DFT results

HISS run on C40 TiSi2 [P6222], (11-20) surface, 8.6 Å film finished: DOS near E_F (about ±0.2 eV) = 0.332 states/eV per atom
r²SCAN run on Sn5Mg (10-10) [P-62m], film 4.9 angstroms in thickness (remark: doubtful) finished: DOS near E_F (about ±0.2 eV) = 0.730 states/eV per atom
GGA-PBEsol run on Ca3Pd2Ga3Ge [P-62m], (10-10) surface, 12.6 Å film finished: DOS near E_F (about ±0.2 eV) = 0.412 states/eV per atom
HSE run on Ti4TaC5 (001) [I4/m], film 8.7 angstroms in thickness finished: DOS near E_F (about ±0.2 eV) = 0.132 states/eV per atom
r²SCAN run on FeTaZr2 (110) [P4mm], film 8.8 angstroms in thickness finished: DOS near E_F (about ±0.2 eV) = 0.703 states/eV per atom, spin polarisation near the Fermi level = -11.42 %, highest spin moment of any atom = 2.076 μ_B
LDA (VWN) run on Ni5As (110) [C2/m], film 8.1 angstroms in thickness finished: DOS near E_F (about ±0.2 eV) = 1.509 states/eV per atom
GGA-PBEsol run on AlHf8 (001) [I4/mmm], film 8.5 angstroms in thickness finished: DOS near E_F (about ±0.2 eV) = 1.263 states/eV per atom
r²SCAN+rVV10 run on AuFeLa3 (010) [C2/m], film 5.7 angstroms in thickness finished: DOS near E_F (about ±0.2 eV) = 0.732 states/eV per atom, spin polarisation near the Fermi level = -12.11 %, highest spin moment of any atom = 0.843 μ_B
r²SCAN+rVV10 run on Co6NbTi5 (001) [Immm], film 11.7 angstroms in thickness finished: DOS near E_F (about ±0.2 eV) = 1.148 states/eV per atom
BEEF-vdW run on Ru2O5 [C2/m], (001) surface, 9.7 Å film finished: DOS near E_F (about ±0.2 eV) = 0.671 states/eV per atom
WC run on PdTaTiHf [P4mm] finished: DOS near E_F (about ±0.2 eV) = 0.893 states/eV per atom, average electron speed at the Fermi level = 3.824 10⁵ m/s
LDA run on ordered AgBr0.5Cl1.5 [Pm], two-dimensional (2D) nanosheet, 2L finished: DOS near E_F (about ±0.2 eV) = 0.727 states/eV per atom
GGA-PBEsol run on La2Sr (10-10) [P-3m1], film 13.1 angstroms in thickness finished: DOS near E_F (about ±0.2 eV) = 1.765 states/eV per atom
MS0 run on Sn2VSe6 [P-31m], two-dimensional (2D) nanosheet, 1-layer slab (remark: doubtful: the cells may differ in a second way, such as a distortion that only some of them made, so their differences needn't come from the stated change) finished: DOS near E_F (about ±0.2 eV) = 0.303 states/eV per atom
r²SCAN run on GaAu2BaGe [P4/nmm] finished: DOS near E_F (about ±0.2 eV) = 0.429 states/eV per atom
GGA-PBEsol run on Cu2NiPd3 (110) [P4/mmm], film 8.3 angstroms in thickness finished: DOS near E_F (about ±0.2 eV) = 0.932 states/eV per atom, spin polarisation near the Fermi level = -60.82 %, highest spin moment of any atom = 0.938 μ_B